We ran r2SCAN+rVV10 on Sc2VTe4 in Cm (remark: may be too low, without LO-TO splitting) and found that its highest phonon frequency ω_max is 276 cm-1.